Computed values

The band of the antisymmetric C-H stretch of CH3 bonded to C (6 modes per cell) at the reacting site after the step O-HfCl3* + tBuOH → O-HfCl2(OtBu)* + HCl (earlier: HfCl4 binds at O-H and loses Cl as HCl) on OH-terminated α-cristobalite SiO2(101) with 4.9 single Si-OH groups per nm² (cell area 1.6 nm²) was studied in r2SCAN+rVV10 (remark: the product may have lower forms), where its average interatomic distance in the bonds that stretch equals 1.094 Å and its Cartesian interatomic force constant along the bond equals 29.8 eV/Å².